First-principles data

At the TASK level, an O vacancy near the interface of orthorhombic Hf0.5Zr0.5O2(100) on amorphous Al2O3 (3.4 Å into the amorphous Al2O3 from interface 1, at a site bonded to 3 Al) (remark: one site in one model; a metastable level in HSE06; the same calculation in HSE06 missed its lab check) shows a (+1/0) charge transition level above the VBM of orthorhombic Hf₀.₅Zr₀.₅O₂ of 3.63 eV.
At the B3LYP-D4/C-PCM level, the first transition state in the aqueous cleavage of the Si-N bond of SiF2-NH in the ring SiF2NH(SiH2NH) (a cluster model of silicon nitride) by water (helped by H3PO4) (3 further explicit waters, etchant at 1 mol/L, associative path; at this point: Si-O forms) shows a length of the Si–N bond to the leaving group of 1.732 Å, an imaginary-mode frequency νi (magnitude) of 72 cm-1, a bond-forming Si–O distance of 2.368 Å and an entering group–reaction centre–leaving group angle of 170 °.